First-principles data

With DFT-r2SCAN, we obtain for Y₂Zn₃Zr [P-3m1] a unit cell dimension a of 4.913 Å, a lattice parameter c of 6.045 Å, a ρ of 6.113 g/cc, a mean nearest-neighbor separation of 2.965 Å and a minimum interatomic distance of 2.943 Å.
With DFT-r2SCAN, we obtain for GeZr₂ [P-62m] a N(E) within ~0.4 eV of EF of 0.633 states/eV per atom.
Calculations on Li substituting for Mg in MgYAu2 [P63/mmc] (1 in 8) with DFT-HSE06 yield a N(E) within ~0.4 eV of EF of 0.458 states/eV per atom.
Calculations on the (001) facet of vanadium(III) oxyfluoride [P4₁2₁2] (6.1-Å-thick slab) with DFT-PBEsol yield a net magnetization of 0.67 μB/atom.